Simulation summary

When the Hf-Co-Sn compound HfCo6Sn [P4/mmm, #123] is calculated with DFT-PBEsol, the magnetic moment is 0.72 Bohr magnetons per atom. We ran DFT-HSE06 on Mg2Mn2S3Te [Cm] (spins up-up-down) and found that its magnetic moment is 0.42 Bohr magnetons per atom. We ran rMS-RPBEl on the uranium platinum boride UPt4B [P6/mmm, #191] (biaxially strained by +0.5% in the (11-20) plane) (remark: doubtful: the cells may be in different spin or electronic states, so their differences needn't come from the stated change) and found that its magnetic moment is 0.36 Bohr magnetons per atom. We ran DFT-r2SCAN on the Mn-Co-Sn compound Mn2Co3Sn [P-3m1, #164] (same cell size and shape as Mn2Co3Ge) and found that its magnetic moment is 1.50 Bohr magnetons per atom. We ran HSE12s on MnSnPAs [I212121, #24] (remark: not the ground state; doubtful: the result may owe much to the strain of another method's geometry) and found that its magnetic moment is 1.21 Bohr magnetons per atom. We ran DFT-r2SCAN on the Co-Ni-Pt compound Co5Ni3Pt2 [Amm2, #38] (+4.5% [010]/[001] shear strain) and found that its magnetic moment is 1.27 Bohr magnetons per atom. We ran DFT-PBEsol on the Pd-Co-Ni compound Pd4Co5Ni [P-6m2, #187] and found that its magnetic moment is 1.09 Bohr magnetons per atom. When the V-Fe-Cu compound VFe5Cu2 [I4/mmm, #139] is calculated with rMS-RPBEl (remark: doubtful), the magnetic moment is 1.39 Bohr magnetons per atom.